VNbBa2O6 [#139] | r²SCAN, for the best-conducting or the mean polarisation | photon energy at which transitions between bands give an ε2 of 1 for the best-conducting or the mean polarisation 1.92 eV
InSe [I4/mmm] | r²SCAN+rVV10, for the best-conducting or the mean polarisation | photon energy at which transitions between bands give an ε2 of 1 for the best-conducting or the mean polarisation 1.19 eV
MoTaSe4 [#187] | r²SCAN, for the best-conducting or the mean polarisation | photon energy at which transitions between bands give an ε2 of 1 for the best-conducting or the mean polarisation 0.78 eV | energy of the lowest plasmon for the best-conducting or the mean polarisation 0.60 eV
CrBa3Se5 [#193] | r²SCAN, for the best-conducting or the mean polarisation | photon energy at which transitions between bands give an ε2 of 1 for the best-conducting or the mean polarisation 0.51 eV | energy of the lowest plasmon for the best-conducting or the mean polarisation 1.54 eV
Bi2Ca3O7 [#36] | r²SCAN, for the best-conducting or the mean polarisation | photon energy at which transitions between bands give an ε2 of 1 for the best-conducting or the mean polarisation 2.38 eV | energy of the lowest plasmon for the best-conducting or the mean polarisation 1.40 eV
AlBaGeF [#129] | r²SCAN+rVV10, for the best-conducting or the mean polarisation | photon energy at which transitions between bands give an ε2 of 1 for the best-conducting or the mean polarisation 0.54 eV
Al2DyGe2 [#164] | r²SCAN, for the best-conducting or the mean polarisation | photon energy at which transitions between bands give an ε2 of 1 for the best-conducting or the mean polarisation 0.33 eV
SbTe2Se6 [C2/m] | r²SCAN+rVV10, for the best-conducting or the mean polarisation | photon energy at which transitions between bands give an ε2 of 1 for the best-conducting or the mean polarisation 0.33 eV